First-principles data

monoclinic HfO2(-111) with a hydroxylated surface of 2.3 μ1-OH and 2.3 bridging OH per nm², onto which 0.8 HCl per nm² were added, recoil ejection of H2O from the surface, 1.31 nm² cell, 0 K, one simulation of a 1.709 eV kick along the outward normal to the whole H2O unit, which is anchored by 1 O-Hf bond and whose O sits 0.59 Å below the top atom by r2SCAN molecular dynamics (remark: may be off, as the trajectory didn't conserve energy well) => force pulling the H2O back (at 13.3 fs) 1.13 eV/Å, force pulling the H2O back (at 28.3 fs) 0.70 eV/Å, force pulling the H2O back (at 47.8 fs) 0.42 eV/Å, force pulling the H2O back (at 70.3 fs) 0.21 eV/Å, force pulling the H2O back (at 97.3 fs) 0.11 eV/Å